DFT results

Pd6HfCa (space group P4/mmm, #123)
functional: SG4
average DOS within approximately ±0.4 eV of the Fermi level: 0.635 states/eV per atom

W2STe3 (space group Pm, #6)
functional: r2SCAN+rVV10
average DOS within approximately ±0.4 eV of the Fermi level: 0.218 states/eV per atom